First-principles data

Task: estimate the HSE06 result for ordered Na1.5Li1.5MnCO7P [#1].
Answer: maximum magnitude of the atomic-sphere moment μ(Mn) 4.21 Bohr magnetons

Task: estimate the r2SCAN result for hexagonal CoNiP.
Answer: average Bader volume of Co 9.5 Å3, average Bader volume of Ni 9.7 Å3 and average Bader volume of P 12.4 Å3

Task: estimate the r2SCAN+rVV10 result for C20H26N4O6 [#2].
Answer: H–N nearest-neighbor distance 1.02 Å, H–O nearest-neighbor distance 1.03 Å, C–H nearest-neighbor distance 1.08 Å, C–O nearest-neighbor distance 1.22 Å, C–N nearest-neighbor distance 1.33 Å and smallest carbon–carbon separation d_min 1.39 Å

Task: estimate the r2SCAN+rVV10 result for LiHI3 [#2].
Answer: valence-band density-of-states effective mass 4.2 m₀, 300 K effective density of valence-band states NV 2.1e+20 per cm³ and energy separation between the two highest valence bands 0.01 eV

Task: estimate the r2SCAN+rVV10 result for PtIrS4 [#12].
Answer: reflectance trough wavelength 700 nm and reflectance at the local minimum of the reflection spectrum 33 %

When LuTaO4 (phase not stated) is measured, the density is 9.75 g/cm³.
Task: estimate the r2SCAN result for M-type LuTaO4.
Answer: shear modulus G 79.4 GPa, E 207 GPa, Poisson's ratio ν 0.30, ρ 9.82 g/cm3, incompressibility K 171 GPa and universal elastic anisotropy index 0.38

Q: What does r2SCAN give for Mn2Rh3Ge [#164] (remark: metallic, and in good metals electrons carry most of the heat)?
A: The Pugh's ratio B/G is 2.03, the compressional wave velocity is 5.73 km s⁻¹, the shear sound velocity is 3.13 km s⁻¹, the Debye sound velocity vD is 3.49 km s⁻¹, the Debye temperature is 433 K and the minimal lattice thermal conductivity (k_min) is 1.2 W m⁻¹ K⁻¹.

Task: estimate the r2SCAN result for ScNi2RuC [P4/mmm].
Answer: CIE 1976 lightness 76, colour parameter a* 1, CIE b* 4 and C* 4

Q: What does r2SCAN give for AgSbO3 [#227]?
A: The electric field gradient Vzz at Ag is 17.3 ×10²¹ V/m², the ηQ(Ag) is 0.00, the electric field gradient Vzz at Sb is -0.83 ×10²¹ V/m², the ηQ(Sb) is 0.00, the modulus of the antimony nuclear quadrupole coupling e²Qq/h is 10.9 MHz and the highest-frequency Sb NQR line is 3.26 MHz.

Task: estimate the r2SCAN+rVV10 result for KPt2Te3 [#166].
Answer: average Bader volume of K 22.2 Å3, average Bader volume of Pt 24.4 Å3 and average Bader volume of Te 35.0 Å3

Q: What does r2SCAN give for LaHfNbN3 [#11]?
A: The electric field gradient Vzz at La is -8.83 ×10²¹ V/m², the ηQ(La) is 0.67, the modulus of the lanthanum nuclear quadrupole coupling e²Qq/h is 44.0 MHz, the highest-frequency La NQR line is 8.98 MHz, the electric field gradient Vzz at Hf is -11.3 ×10²¹ V/m² and the ηQ(Hf) is 0.25.

Task: estimate the r2SCAN result for BaCa2LaRu [#123].
Answer: B0 29 GPa

Q: What does r2SCAN give for Ni2Nb9S6 [#189]?
A: The V/N is 18.1 Å^3/atom.

Task: estimate the r2SCAN result for La3Y [#187].
Answer: plasma frequency 2.77 eV, root-mean-square Fermi velocity 2.90 ×10⁵ m/s, interconnect figure of merit ρλ 19.9 ×10⁻¹⁶ Ω m², minimum plasma frequency 2.71 eV, maximum plasma energy ħω_p 2.89 eV and product of bulk resistivity and mean free path (ρ0λ) along the optimal axis 18.6 ×10⁻¹⁶ Ω m²

Q: What does r2SCAN+U give for CaMnO(BO3) [#62]?
A: The Pugh's ratio B/G is 2.00, the compressional wave velocity is 7.49 km s⁻¹, the shear sound velocity is 4.10 km s⁻¹, the Debye sound velocity vD is 4.57 km s⁻¹, the Debye temperature is 613 K and the minimal lattice thermal conductivity (k_min) is 1.8 W m⁻¹ K⁻¹.

Task: estimate the r2SCAN result for ScCo3Ge2 [#191].
Answer: heat of formation -0.29 eV per atom